TiSn2Si3O12 (P2) was studied in HSEsol (remark: doubtful: it includes the strain energy of another functional's geometry), where its mixing enthalpy with respect to P2 TiSiO4 and P2 SnSiO4 equals -5.226 meV per atom.